DFT results

compound, case, theory, remark, initial-state gallium 1s core-electron binding energy minus its mean value in the film without defects [eV], "ΔEB(Ga 1s, initial state) with respect to the same site in the defect-free cell [eV]"
amorphous InGaZnO4 of low density (4.75 g/cm³), "Ga atom (neighbours O at 1.86, 1.86 and 1.86 Å; H at 1.54 Å; nearest metal Zn at 3.16 Å; 1.54 Å from the defect) at an O vacancy holding two H (charge 0; as two H on metals; the missing O was bonded to 2 In, 1 Ga and 1 Zn; nearest metals Zn at 2.0 Å, Ga at 2.4 Å, In at 2.5 Å, In at 2.5 Å and Ga at 3.3 Å)", r2SCAN meta-GGA, not checked against measurements; a learned potential made the glass; with the core hole its sign may differ, -0.02, -0.08